We ran PBEsol ΔSCF on r2SCAN+rVV10 geometries on a surface Al atom (bonded to 5 O; 1.4 Å below the adsorbate-free surface's top heavy atom) beside intact adsorbed SnF4 on hydroxyl-terminated α-Al$_{2}$O$_{3}$(0001) at a bridging OH coverage of 15.3 nm⁻² (coverage 0.73 per nm²) (remark: its lab check passed, but had no case like this; at best metastable, as a reacted form is lower; a bond of the surface opens) and found that its Al 2p3/2 binding energy shift relative to the substrate peak is 0.46 eV.